1. V2MoRu3 (101) (space group P4/mmm), slab thickness = 11.1 Å: LDA (remark: doubtful: it includes the strain energy of another functional's geometry) surface energy 3.15 J m⁻²
2. Hf2TlC (10-10) (space group P63/mmc), slab thickness = 5.7 Å: HSE06 (remark: doubtful: it includes the strain energy of another functional's geometry) surface energy 2.18 J m⁻²
3. Mg2Cd2S3Te (11-20) (space group P3m1), slab thickness = 8.4 Å: PBEsol surface energy 0.35 J m⁻²
4. TiTaNb (100) (space group I4mm), slab thickness = 8.2 Å: r2SCAN surface energy 2.13 J m⁻²
5. paratellurite (tellurium(IV) oxide), (101) surface, slab thickness = 12.2 Å: HISS (remark: doubtful: it includes the strain energy of another functional's geometry) surface energy 0.31 J m⁻²
6. TiPt7 (space group I4/mmm), (100) surface, 9.7 Å film: MACE-MPA-0 (machine-learned potential) surface energy 2.15 J m⁻²
7. Ti2TaW2Mo4 (100) (space group C2/m), slab thickness = 19.1 Å: r2SCAN+SOC surface energy 3.19 J m⁻²
8. ScFeGe (space group I4/mmm), (100) surface, 7.8 Å film: vdW-DF (remark: doubtful: it includes the strain energy of another functional's geometry) surface energy 1.82 J m⁻²
9. Mg5HfAg4 (110) (space group P4/mmm), slab thickness = 8.9 Å: r2SCAN surface energy 1.07 J m⁻²
10. Sc3NiZn2 (space group P4/mmm), (110) surface, 9.1 Å film: HSE06 (remark: doubtful: it includes the strain energy of another functional's geometry) surface energy 1.40 J m⁻²
11. Ti4FeRh (101) (space group P4/mmm), slab thickness = 11.4 Å: HSE06 (remark: doubtful: it includes the strain energy of another functional's geometry) surface energy 2.65 J m⁻²
12. Be2Zn3SSe4 (100) (space group I-4m2), slab thickness = 5.7 Å: r2SCAN surface energy 0.49 J m⁻²
13. MnFeAl (space group P4/nmm), (110) surface, 7.9 Å film: PET-OMat-S (machine-learned potential) surface energy 2.07 J m⁻²
14. tricalcium dinitride (10-11) (space group P-3m1), slab thickness = 14.8 Å: LDA surface energy 0.84 J m⁻²
15. Ba2PdSe (11-20) (space group R-3m), slab thickness = 4.6 Å: SevenNet-l3i5 (machine-learned potential) surface energy 0.36 J m⁻²
16. CdHg3Se2Te2 (11-20) (space group R3m), slab thickness = 4.5 Å: PBEsol surface energy 0.16 J m⁻²